{"compound": "Ta₄CN₃", "space_group": "#221", "method": "DFT (r2SCAN)", "shear modulus μ [GPa]": 158, "elastic modulus (E) [GPa]": 412}